Calculated properties

Fe3CoMnNi (P4mm) (+1.6% biaxial strain in the (001) plane, other dimensions held) was studied in PET-OMat-S (machine-learned potential), where its strain energy per atom equals 7.036 meV/atom and its average in-plane stress (tensile positive) equals 6.019 GPa. Sn₂Te₂Se (Cmc2₁) (ε_[100] = -2.25%, uniaxial) was studied in PET-MAD-S 1.6 (machine-learned potential), where its strain energy per atom equals 1.949 meV/atom and its tension-positive uniaxial stress equals -0.898 GPa. ordered Si₀.₅Sn₀.₅ (P-3m1) (ε_[11-20] = -2%, uniaxial) was studied in GFN1-xTB (tight binding), where its strain energy per atom equals 2.048 meV/atom and its tension-positive uniaxial stress equals -1.262 GPa. In₃Ga₄P₄As₃ (R3m) (-3% (0001) biaxial strain) was studied in SevenNet-l3i5 (machine-learned potential), where its strain energy per atom equals 16.88 meV/atom and its average in-plane stress (tensile positive) equals -3.776 GPa. ZrB12 (Fm-3m) (+1% biaxial strain in the (001) plane) was studied in MACE-MPA-0 (machine-learned potential), where its strain energy per atom equals 1.843 meV/atom and its average in-plane stress (tensile positive) equals 3.764 GPa. NaBa₄Ta₃O₁₂ (Im-3m) (sheared by +1.5% between the [110] and [001] axes) was studied in DFT-r2SCAN, where its strain energy per atom equals 0.838 meV/atom and its shear stress component equals 1.261 GPa. Ru2FeAl (Fm-3m) (+1.6% biaxial strain in the (110) plane) was studied in MACE-MPA-0 (machine-learned potential) (remark: not the ground state), where its strain energy per atom equals 8.676 meV/atom and its average in-plane stress (tensile positive) equals 6.240 GPa. TiNi5Cu2 (I4/mmm) (-0.8% biaxial strain in the (001) plane) was studied in MACE-MPA-0 (machine-learned potential), where its strain energy per atom equals 0.869 meV/atom and its average in-plane stress (tensile positive) equals -1.534 GPa. Zr₂TiPtS₈ (P2/m) (+3.6% [010] uniaxial strain, lateral dimensions fixed) was studied in rev-vdW-DF2, where its strain energy per atom equals 11.20 meV/atom and its tension-positive uniaxial stress equals 4.880 GPa. TaMnCoAl (F-43m) (+1.6% biaxial strain in the (110) plane) was studied in GAM, where its strain energy per atom equals 8.102 meV/atom and its average in-plane stress (tensile positive) equals 6.539 GPa. Within bond-order (force field), SC16 gallium arsenide (Pa-3) (+2.4% (001) biaxial strain) is found to have a strain energy per atom of 8.823 meV/atom and an average in-plane stress (tensile positive) of 3.266 GPa. Within DFT-HSE06, Bi-IV (Cmce) (-2% uniaxial strain along [010]) (remark: doubtful) is found to have a strain energy per atom of 1.601 meV/atom. Within PET-OMat-S (machine-learned potential), anosovite-type tantalum(V) nitride (ε_[001] = -3%, uniaxial) is found to have a strain energy per atom of 12.02 meV/atom and a tension-positive uniaxial stress of -9.943 GPa. AuS₂Cl (C222₁) (ε_[100] = +1%, uniaxial) was studied in PET-OMAD-S+D3(BJ) (machine-learned potential) (remark: doubtful: it relaxed to a cell whose proportions differ from the given one's by over 8%), where its strain energy per atom equals 0.768 meV/atom and its tension-positive uniaxial stress equals 1.107 GPa. Within DFT-r2SCAN, cadmium selenide (P4₂/mnm) (+3% (100) biaxial strain) (remark: doubtful: two programs disagree under PBEsol) is found to have a strain energy per atom of 6.189 meV/atom. Within DFT-r2SCAN, Na2HgSnS2Te2 (Fmm2) (+1% uniaxial strain along [001]) is found to have a strain energy per atom of 0.216 meV/atom and a tension-positive uniaxial stress of 0.207 GPa. stannite Cu2CdGeSe4 (I-42m) (+1.2% uniaxial strain along [110]) was studied in DFT-r2SCAN, where its strain energy per atom equals 0.694 meV/atom and its tension-positive uniaxial stress equals 0.854 GPa. Within PET-OMAD-S (machine-learned potential), ordered Mg₀.₅Cd₀.₅Te (Amm2) (ε_[010] = +1%, uniaxial) is found to have a strain energy per atom of 0.288 meV/atom and a tension-positive uniaxial stress of 0.256 GPa. UCoGa₅ (P4/mmm) (+1.5% (001) biaxial strain) was studied in PET-MAD-S 1.6 (machine-learned potential), where its strain energy per atom equals 4.367 meV/atom and its average in-plane stress (tensile positive) equals 2.721 GPa. Within PET-OMat-S (machine-learned potential), tetragonal barium molybdate (+1.5% (001) biaxial strain) is found to have a strain energy per atom of 2.156 meV/atom and an average in-plane stress (tensile positive) of 1.288 GPa. Ba₂MgS₂Br₂ (I4/mmm) (+3.6% (001) biaxial strain) was studied in DFT (LDA), where its strain energy per atom equals 18.84 meV/atom and its average in-plane stress (tensile positive) equals 2.923 GPa. Within DFT-PBEsol, V₈Zn (I4/mmm) (ε_[100] = +1%, uniaxial) is found to have a strain energy per atom of -0.069 meV/atom and a tension-positive uniaxial stress of 0.341 GPa. MnAl₂TiO₆ (R3) (+0.5% (0001) biaxial strain) was studied in rigid-ion Morse (force field) (remark: not the ground state), where its strain energy per atom equals 0.676 meV/atom and its average in-plane stress (tensile positive) equals 2.217 GPa. ordered Sr₀.₅Ca₀.₅MgZnGe₂ (C222) (ε_[001] = +2%, uniaxial) was studied in PET-OMAD-S (machine-learned potential), where its strain energy per atom equals 1.537 meV/atom and its tension-positive uniaxial stress equals 1.137 GPa. Within PET-OMat-S (machine-learned potential), IrAg₂CuAl₄ (P3m1) (+0.5% (0001) biaxial strain) is found to have a strain energy per atom of 0.567 meV/atom and an average in-plane stress (tensile positive) of 1.123 GPa. Within MACE-MPA-0 (machine-learned potential), Mg3CdZn3O7 (R3m) (+1.2% biaxial strain in the (0001) plane) is found to have a strain energy per atom of 2.356 meV/atom and an average in-plane stress (tensile positive) of 2.394 GPa. Within PET-OMat-S (machine-learned potential), Co₄Ag₃ (R-3m) (ε_[11-20] = -0.75%, uniaxial) is found to have a strain energy per atom of 0.375 meV/atom and a tension-positive uniaxial stress of -1.199 GPa. Within PET-OMat-S (machine-learned potential), Ni₅GaP (P4/mmm) (+0.8% (100) biaxial strain) is found to have a strain energy per atom of 1.113 meV/atom and an average in-plane stress (tensile positive) of 1.902 GPa. Within r2SCAN+D3(BJ), Bi₂SbTe₃ (P-3m1) (-4.5% [0001] uniaxial strain, lateral dimensions fixed) (remark: doubtful) is found to have a strain energy per atom of 9.506 meV/atom. CsPdO6Br (P312) (+2.25% biaxial strain in the (11-20) plane, other dimensions held) was studied in vdW-DF-cx, where its strain energy per atom equals 6.231 meV/atom and its average in-plane stress (tensile positive) equals 2.675 GPa. palladium disulfide (Pnnm) (+3.6% (100) biaxial strain) was studied in DFT-r2SCAN (remark: doubtful), where its strain energy per atom equals 17.52 meV/atom. WMo₂Ni₂ (I4mm) (ε_[001] = -2.4%, uniaxial) was studied in PET-MAD-S 1.6 (machine-learned potential), where its strain energy per atom equals 9.132 meV/atom and its tension-positive uniaxial stress equals -9.044 GPa.